First-principles data

Task: estimate the r²SCAN+rVV10 result for RbGeNbS5 (space group P-1).
Answer: mean atomic volume 25.0 Å3/atom

Q: What does r²SCAN+rVV10 give for AgIn<sub>5</sub>S<sub>8</sub> (space group P-42m, no. 111)?
A: The ratio of bulk to shear moduli (K/G) is 2.24, the longitudinal sound velocity v<sub>L</sub> is 3.53 km s⁻¹, the transverse sound velocity is 1.87 km s⁻¹, the average acoustic velocity is 2.09 km s⁻¹, the Debye temperature θ<sub>D</sub> is 212 K and the amorphous limit of the lattice thermal conductivity is 0.47 W/(m·K).

Q: What does r²SCAN give for Sc<sub>2</sub>InSe (space group P6<sub>3</sub>/mmc, no. 194)?
A: The mean atomic volume is 22.5 Å3/atom.

Task: estimate the r²SCAN result for La<sub>3</sub>CoGa<sub>3</sub>Sn<sub>2</sub> (space group P-62m, no. 189).
Answer: average Bader charge of La 1.35 e, average Bader charge of Co -0.62 e, average Bader charge of Ga -0.35 e and average Bader charge of Sn -1.18 e

Q: What does r²SCAN give for MnAu<sub>5</sub>Zn<sub>6</sub> (space group Immm, no. 71)?
A: The Au–Zn nearest-neighbor distance is 2.69 Å and the Mn–Zn nearest-neighbor distance is 2.79 Å.

Task: estimate the r²SCAN result for Pr<sub>3</sub>WO<sub>6</sub>(BO<sub>3</sub>) (space group P6<sub>3</sub>, no. 173).
Answer: incompressibility K 129 GPa

Task: estimate the r²SCAN result for MoFe<sub>2</sub>B<sub>4</sub> (space group Immm, no. 71).
Answer: plasma energy ħω_p 3.45 eV, r.m.s. Fermi speed 3.56 ×10⁵ m/s, ρ<sub>0λ</sub> product 15.1 ×10⁻¹⁶ Ω m², minimum plasma frequency 2.83 eV, maximum plasma energy ħω_p 3.97 eV and ρ × λ (best axis) 10.9 ×10⁻¹⁶ Ω m²

Q: What does r²SCAN give for Na<sub>4</sub>MoO<sub>5</sub> (space group P-1, no. 2)?
A: The m* of holes at 2° from the a-axis is 22 m0.

Task: estimate the r²SCAN shifted to the HSE06 gap result for NaGe (space group C2/c).
Answer: calculated onset energy in excess of the band gap E<sub>g</sub> 0.28 eV, direct-transition absorption onset at α = 10 × 10⁴ cm⁻¹ 1.87 eV, direct absorption coefficient at 589 nm 21 per μm and photovoltaic efficiency limit of a 0.5 μm film from direct optical transitions 25.5 %

Task: estimate the r²SCAN result for Ca<sub>3</sub>Cu<sub>2</sub>Zn<sub>2</sub>P<sub>4</sub> (space group P-3m1, no. 164).
Answer: electron effective mass m* 0.73 m0

Q: What does r²SCAN give for ScTi<sub>2</sub>Rh<sub>3</sub> (space group P4/mmm, no. 123)?
A: The ε<sub>2</sub> at 3 eV excluding the intraband (Drude) term is 18 and the ε<sub>2</sub> at 5 eV excluding the intraband (Drude) term is 13.

Task: estimate the r²SCAN result for HfCu<sub>6</sub>Si<sub>2</sub> (space group P4/mmm, no. 123).
Answer: modulus of elasticity in shear 57.3 GPa, Young's modulus E 154 GPa, Poisson coefficient 0.34, calculated density 8.80 g/cm3, incompressibility K 159 GPa and universal anisotropy 1.3

Q: What does r²SCAN give for CaPt<sub>4</sub>In (space group F-43m, no. 216)?
A: The smallest platinum–platinum separation d<sub>min</sub> is 2.68 Å, the Ca–Pt nearest-neighbor distance is 3.15 Å and the Pt–In nearest-neighbor distance is 3.15 Å.

Q: What does r²SCAN+rVV10 give for BaTe<sub>3</sub> (space group Pmma, no. 51)?
A: The CIE L* is 67, the CIELAB red-green coordinate a* is 0.00, the b* (CIELAB color) is 1 and the metric chroma C*<sub>ab</sub> is 1.

Q: What does r²SCAN give for Ba<sub>2</sub>Sr<sub>8</sub>Ni (space group P-1, no. 2)?
A: The calculated energy gap is 0.00 eV.

Q: What does r²SCAN shifted to the HSE06 gap give for BaCdZn<sub>2</sub>F<sub>8</sub> (space group P-1, no. 2)?
A: The direct-transition absorption onset at α = 1 × 10⁴ cm⁻¹ is 6.82 eV, the calculated onset energy in excess of the band gap E<sub>g</sub> is 0.71 eV, the direct-transition absorption onset at α = 10 × 10⁴ cm⁻¹ is 7.43 eV, the direct absorption coefficient at 589 nm is 0.00 per μm and the photovoltaic efficiency limit of a 0.5 μm film from direct optical transitions is 0.0 %.

Q: What does r²SCAN give for Sc<sub>6</sub>MnSb<sub>2</sub> (space group P-62m, no. 189)?
A: The principal component of the electric field gradient at the manganese site is 0.58 ×10²¹ V/m², the (V<sub>xx</sub> − V<sub>yy</sub>)/V<sub>zz</sub> at the Mn site is 0.00, the magnitude of C<sub>Q</sub>(Mn) is 4.61 MHz, the highest NQR transition frequency for Mn is 1.38 MHz, the principal component of the electric field gradient at the antimony site is 1.58 ×10²¹ V/m² and the (V<sub>xx</sub> − V<sub>yy</sub>)/V<sub>zz</sub> at the Sb site is 0.00.

Task: estimate the r²SCAN result for Fe<sub>2</sub>Pd<sub>5</sub>Pt<sub>4</sub> (space group P2/m, no. 10).
Answer: calculated band gap in the presence of spin-orbit coupling 0.00 eV

Task: estimate the r²SCAN+rVV10 shifted to the HSE06 gap result for K<sub>2</sub>Ag<sub>2</sub>ThS<sub>4</sub> (space group C2/m, no. 12).
Answer: n<sub>∞</sub> 2.31, ε<sub>∞</sub> 5.33, refractive index n (λ = 589 nm) 2.45, Δn (long-wavelength limit) 0.130, Δn at 589 nm 0.174 and direct-transition absorption onset at α = 1 × 10⁴ cm⁻¹ 2.84 eV

Task: estimate the r²SCAN result for YScCSe (space group P-3m1, no. 164).
Answer: ε<sub>2</sub> at 0.5 eV excluding the intraband (Drude) term 0.05, ε<sub>2</sub> at 0.75 eV excluding the intraband (Drude) term 4.6, ε<sub>2</sub> at 1 eV excluding the intraband (Drude) term 5.7, ε<sub>2</sub> at 1.25 eV excluding the intraband (Drude) term 4.4, ε<sub>2</sub> at 1.5 eV excluding the intraband (Drude) term 4.9 and ε<sub>2</sub> at 2 eV excluding the intraband (Drude) term 8.9

Q: What does r²SCAN give for La<sub>4</sub>Pt<sub>3</sub>Au (space group Pmm2, no. 25)?
A: The density of states at the Fermi level with spin-orbit coupling is 0.75 per eV per atom.

Task: estimate the r²SCAN result for Ti<sub>6</sub>NiRh<sub>5</sub> (space group Immm, no. 71).
Answer: per-atom electron population of the occupied Ti(3d) states 2.8, E<sub>F</sub>-referenced center of mass of the occupied Ti 3d partial DOS -2.54 eV, per-atom electron population of the occupied Ni(3d) states 8.8, E<sub>F</sub>-referenced center of mass of the occupied Ni 3d partial DOS -2.46 eV, per-atom electron population of the occupied Rh(4d) states 8.3 and E<sub>F</sub>-referenced center of mass of the occupied Rh 4d partial DOS -3.55 eV

Task: estimate the r²SCAN result for EuCu5 (space group P6/mmm).
Answer: europium 5d density of states at the Fermi energy per eV per europium atom 0.73, europium 4f density of states at the Fermi energy per eV per europium atom 0.78 and copper 3d density of states at the Fermi energy per eV per copper atom 0.11

Q: What does r²SCAN give for B₅CuNi₁₂ (space group Immm, orthorhombic)?
A: The CIE L* is 83, the CIELAB red-green coordinate a* is 0.00, the b* (CIELAB color) is 4 and the metric chroma C*<sub>ab</sub> is 4.